## coincidence interface of Rh(111) with N-terminated wurtzite AlN(000-1), matched at 4:3 surface cells, rotated by 30°, AlN strained by -0.1% and -0.1%
r²SCAN+rVV10 results
remark: not checked against measurements; an idealized interface
W_sep, cleavage plane in Rh behind its interfacial layer: 5.00 J/m^2

## the coincidence interface of Rh(111) with bcc Ta(110), matched at 6:5 surface cells, rotated by 19.5°, Ta strained by -0.4% and -2.4%
RPBE results
remark: not checked against measurements; an idealized interface
W_sep, cleavage plane in Rh behind its interfacial layer: 2.69 J/m^2

## coincidence interface of Rh(111) with Ti-terminated TiN(111), matched at 16:13 surface cells, rotated by 13.9°, TiN strained by -0.4% and -0.4%
DFT (PBEsol) results
remark: not checked against measurements; an idealized interface
W_sep, cleavage plane in Rh behind its interfacial layer: 3.81 J/m^2